First-principles data

Q: What does hybrid DFT (HSE06) give for Cu$_{3}$Be$_{2}$B$_{3}$S$_{8}$ [P$\bar{4}$, No. 81]?
A: The calculated direct gap E$_{g}$^dir is 2.89 eV, the crystal density is 3.63 g/cm3 and the energy above the lowest-energy combination of other phases is 22 meV atom⁻¹.

Q: What does r2SCAN+rVV10 give for CaGeTe$_{2}$ [R$\bar{3}$m, No. 166]?
A: The bulk modulus is 47 GPa.

Task: estimate the hybrid DFT (HSE06) result for GaHfNbO$_{6}$ [Pc, No. 7].
Answer: atomic volume 11.1 Å3/atom

Q: What does DFT (r2SCAN) give for TiTaNbO$_{4}$N$_{2}$ [P$\bar{1}$, No. 2]?
A: The formation energy from the elements is -2.47 eV atom⁻¹.

Q: What does DFT (r2SCAN) give for SrWSiN$_{4}$ [P6$_{3}$, No. 173] (temperature: 300)?
A: The lattice contribution to the c-axis thermal conductivity at 300 K from Boltzmann transport theory at the r2SCAN level is 1.97 W m⁻¹ K⁻¹.

Task: estimate the DFT (r2SCAN) result for ZrMoGe$_{4}$ [P4/mmm, No. 123].
Answer: logarithmic average phonon frequency ω$_{log}$ in r2SCAN 14.2 meV, London magnetic penetration depth of the defect-free crystal from r2SCAN 52 nm, ξ$_{0}$ (clean limit, r2SCAN) 386 nm, relative width of the superconducting gap distribution on the Fermi surface (r2SCAN functional) 144 % and λ⟨ω²⟩ (r2SCAN) 161 meV²

Q: What does DFT (r2SCAN) give for KBe$_{4}$As$_{3}$(0 0 1) [P4/mmm, No. 123]?
A: The E$_{vac}$ − E$_{VBM}$ is 1.30 eV.

Experiment gives Al2O3 (R-3c) a thermal conductivity of 29 W/(m K) (99% alumina).
Task: estimate the Boltzmann equation in PET-MAD, on a structure that the potential relaxed and DFT didn't result for Al$_{2}$O$_{3}$ [C2/m, No. 12] (temperature: 300).
Answer: mean LTC at 300 K (phonon Boltzmann equation, machine-learned force field) 36.19 W m⁻¹ K⁻¹, lattice thermal conductivity (LTC) along the highest-LTC direction, MLFF-based BTE, 300 K 45.49 W m⁻¹ K⁻¹, lattice contribution to the thermal conductivity at 300 K, minimized over direction (Boltzmann equation, ML interatomic potential) 25.71 W m⁻¹ K⁻¹, κ$_{L}$,max/κ$_{L}$,min at 300 K (MLIP, BTE) 1.77, isotopically pure mean κ$_{L}$ at 300 K (MLIP, BTE) 36.26 W m⁻¹ K⁻¹ and average phonon broadening relative to mode frequency at 300 K from the BTE with a machine-learning force field 0.73 %

Q: What does Boltzmann equation in r2SCAN give for Cu$_{2}$Be$_{13}$Te$_{14}$ [Pm, No. 6] (temperature: 300)?
A: The minimum over directions of the lattice thermal conductivity κ$_{l}$ at 300 K from r2SCAN Boltzmann transport is 3.83 W m⁻¹ K⁻¹, the anisotropy factor κ$_{lat}$(max)/κ$_{lat}$(min) at T = 300 K from the BTE with the r2SCAN meta-GGA is 2.84, the r2SCAN Boltzmann-equation mean phonon linewidth relative to frequency at 300 K is 1.40 % and the relative coherence contribution to the lattice thermal conductivity at 300 K (BTE, r2SCAN) is 5.00 %.

Task: estimate the DFT (r2SCAN) result for AgInTeSe [I212121] (temperature: 300).
Answer: lattice contribution to the c-axis thermal conductivity at 300 K from Boltzmann transport theory at the r2SCAN level 0.93 W m⁻¹ K⁻¹

Task: estimate the DFT (r2SCAN) result for the (01-12) surface of Zr2N2S [P-3m1].
Answer: surface energy 1.17 J/m2

Q: What does DFT-PBEsol give for CaRh$_{2}$Si$_{2}$(0 0 1) [I4/mmm, No. 139]?
A: The surface energy is 1.37 J/m2.

Task: estimate the TASK result for HBO$_{2}$ [P1, No. 1].
Answer: calculated difference between the minimum direct gap and the fundamental gap with the TASK functional 0.28 eV

Q: What does a photodiode's simulation (drift-diffusion, with HSE06's gap and AMSET on r2SCAN's bands) give for HfW$_{2}$O$_{8}$ [C2/c, No. 15] (wavelength: 213, thickness: 1000, diameter: 30, bias: 2, gap: HSE06, bands: semilocal)?
A: The QE at 213 nm is 100 %.

Task: estimate the DFT (r2SCAN) result for HfZrO$_{4}$ [P2$_{1}$, No. 4].
Answer: crystal density 8.20 g/cm3, energy above the lowest-energy combination of other phases 19 meV atom⁻¹ and E$_{coh}$ 7.66 eV atom⁻¹

Task: estimate the DFT (r2SCAN) result for MgZr$_{4}$N$_{6}$ [C2/c, No. 15].
Answer: atomic volume 12.9 Å3/atom